First-principles data

* CrRuAs2 (space group Pmn21): r²SCAN C11 197 GPa, C12 101 GPa, C13 91.8 GPa, C22 267 GPa, C23 97.1 GPa, C33 224 GPa